{"formula": "transition state for diffusion of F into the Ni-terminated δ-Ni2Si(100) surface", "case": "b < a < c, F coverage 1.9 nm⁻², linking the lowest-energy adsorption site and the lowest-energy site no deeper than 2.15 Å", "xc": "rev-vdW-DF2", "remark": "rough, as the saddle is mainly a motion of other atoms; the saddle leads to a state with a displaced host atom", "lower of the two F vibrational frequencies perpendicular to the path (host atoms fixed) [cm^-1]": 188, "larger of the two fluorine normal-mode frequencies transverse to the reaction path with the host immobilized [cm^-1]": 302}
{"formula": "adsorbed F atom on RuAl(110) with mixed Al–Ru termination", "case": "fluorine overlayer of 5.3 atoms/nm² (4 per cell), most loosely bound atom at its most stable binding site, others left adsorbed", "xc": "rev-vdW-DF2", "F vib. freq. (fixed host, min. of 3 modes) [cm^-1]": 56, "intermediate frequency among the three frozen-host vibrational modes of the fluorine atom [cm^-1]": 186, "highest of the three F normal-mode frequencies in a rigid host [cm^-1]": 344}